{"formula": "ordered Ta0.5Nb0.5C", "sg": "P-6m2", "xc": "LDA", "density of states within about 0.4 eV of the Fermi level [states/eV per atom]": 0.728}
{"formula": "WMoO6", "sg": "Pmn21", "case": "sheet, 1 layer", "xc": "r²SCAN", "remark": "doubtful", "ionization energy [eV]": 8.56}
{"formula": "RuPb2", "sg": "P4_2/mnm", "case": "(100) surface, 16.8 Å thick layer", "xc": "PW91", "remark": "doubtful", "density of states within about 0.2 eV of the Fermi level [states/eV per atom]": 0.430}
{"formula": "Ni2CuAl", "sg": "Pmm2", "case": "(110) surface, 8.3 Å thick layer", "xc": "r²SCAN", "work function [eV]": 4.83}
{"formula": "WMoN2", "sg": "P3m1", "case": "neutral W vacancy (site 1 of 2), 32-atom cell, from the pure elements", "xc": "LDA", "formation energy [eV]": 0.74}
{"formula": "beta-gallium(III) oxide", "sg": "C2/m", "case": "(100) surface, 17.9 Å thick layer", "xc": "PET-MAD-S 1.6 (machine-learned potential)", "surface energy [J/m2]": 0.66}
{"formula": "Hf2RuNi", "sg": "P4/mmm", "case": "(110) surface, 6.8 Å film", "xc": "GGA-PBE", "surface energy [J/m2]": 1.81}
{"formula": "WSSe", "sg": "P-3m1", "case": "atomically thin sheet, 1-layer", "xc": "PBE+D3(BJ)", "cleavage energy [J/m2]": 0.57}
{"formula": "ScInO3", "sg": "R3c", "xc": "GGA-PBEsol", "remark": "without LO-TO splitting", "highest zone-center phonon frequency [cm-1]": 626}
{"formula": "Cd5Zn2SSe6", "sg": "R3m", "case": "neutral Cd vacancy (site 5 of 5), 42-atom cell, from the pure elements", "xc": "r²SCAN", "formation energy [eV]": 3.71}
{"formula": "ordered Sc0.6In0.2Al0.2N", "sg": "I4mm", "xc": "GGA-PBEsol", "volume [Å³/atom]": 11.0}
{"formula": "ε-FeSi-type nickel monosilicide", "case": "(001) surface, 8.9 Å thick layer", "xc": "LDA", "remark": "doubtful: it includes the strain energy of another functional's geometry", "surface energy [J/m2]": 1.38}
{"formula": "Al2CS", "sg": "R3m", "case": "(11-20) surface, 13.8 Å thick layer", "xc": "GGA-PBE", "ionization energy [eV]": 4.73}
{"formula": "ordered Si0.5Ge0.5O2", "sg": "P1", "xc": "GGA-PBEsol", "formation energy [eV/atom]": -2.21}
{"formula": "anatase titanium dioxide", "sg": "I4_1/amd", "case": "(110) surface, 6.7 Å thick layer", "xc": "PBE+U", "ionization energy [eV]": 6.44, "expt.": "TiO2 (anatase, I41/amd): ionisation energy = 7.3 eV (valence band maximum relative to vacuum)"}
{"formula": "wurtzite aluminum nitride", "sg": "P6_3mc", "case": "C_N defect, 1-in-18 replacement", "xc": "GGA-PBEsol", "lattice constant a [Å]": 3.135, "lattice constant c [Å]": 4.972, "mean distance from the doped site to its 4 nearest neighbours [Å]": 1.956, "change in volume per atom [%]": 0.961}
{"formula": "cubic tungsten carbide", "xc": "PET-OMAD-S (machine-learned potential)", "highest zone-centre vibration of the computed cell [cm⁻¹]": 565.2}
{"formula": "copper gallium sulfide (CuGaS2)", "sg": "P4/mmm", "case": "S_Cu^0 defect, 32-atom simulation cell", "xc": "GGA-PBE", "density of states within about 0.4 eV of the Fermi level [states/eV per atom]": 0.322}
{"formula": "indium phosphide (InP)", "sg": "P6_3/mmc", "case": "(10-10) surface, 13.4 Å thick layer", "xc": "LDA", "density of states within about 0.2 eV of the Fermi level [states/eV per atom]": 0.507}
{"formula": "ordered Sc0.75Al0.25N", "sg": "R-3m", "case": "Pb_Sc defect (site 1 of 2), 1-in-12 replacement", "xc": "GGA-PBEsol", "substitution energy [eV]": 7.50}
{"formula": "HfSnS2Se2", "sg": "P3m1", "case": "Fe substituting for Sn, 1 in 4", "xc": "LDA", "largest spin moment on one atom [μB]": 1.784}
{"formula": "GeNiSi", "sg": "F-43m", "case": "(110) surface, 9.8 Å thick layer", "xc": "LDA", "density of states within about 0.2 eV of the Fermi level [states/eV per atom]": 0.339}
{"formula": "fluorite-type CoSi2", "sg": "Fm-3m", "xc": "vdW-DF-cx", "remark": "doubtful: it includes the strain energy of another functional's geometry", "formation energy [eV/atom]": -0.52, "expt.": "formation enthalpy = -102.9 kJ/mol"}
{"formula": "Co2NiSi6", "sg": "P-3m1", "case": "(11-20) surface, 7.5 Å thick layer", "xc": "GGA-PBEsol", "work function [eV]": 5.06}
{"formula": "Co3Pd", "sg": "Pmmm", "case": "(110) surface, 6.2 Å thick layer", "xc": "MEAM (force field)", "surface energy [J/m2]": 1.99}
{"formula": "Li2Ag", "sg": "R3m", "xc": "GGA-PBEsol", "density of states within about 0.2 eV of the Fermi level [states/eV per atom]": 0.367, "mean Fermi velocity [10⁵ m/s]": 8.740}
{"formula": "ordered WSe0.25Te1.75", "sg": "Cm", "case": "As_Te defect (site 6 of 7), 1-in-14 replacement", "xc": "LDA", "calculated gap between filled and empty levels [eV]": 0.000}
{"formula": "InGaAlSb3", "sg": "Imm2", "case": "(100) surface, 4.4 Å thick layer", "xc": "r2SCAN+SOC", "remark": "doubtful: it includes the strain energy of another functional's geometry", "surface energy [J/m2]": 0.45}
{"formula": "ordered KO3Br0.5Cl0.5", "sg": "R3m", "case": "Se_Cl defect, 1-in-4 replacement", "xc": "r²SCAN", "lattice constant a [Å]": 5.885, "lattice constant c [Å]": 16.70, "mean distance from the doped site to its 3 nearest neighbours [Å]": 1.663, "change in volume per atom [%]": 0.321}
{"formula": "ordered MoTe0.75S0.25Se", "case": "atomically thin sheet", "xc": "HSE06@PBE", "remark": "doubtful", "electron affinity [eV]": 3.35}
{"formula": "PtCu2Al2", "sg": "C2/m", "case": "(001) surface, 17.8 Å thick layer", "xc": "GGA-PBE", "density of states within about 0.2 eV of the Fermi level [states/eV per atom]": 0.307}
{"formula": "zinc germanium arsenide (ZnGeAs2)", "sg": "R3m", "case": "(11-20) surface, 8.0 Å thick layer", "xc": "GGA-PBEsol", "ionization energy [eV]": 4.88}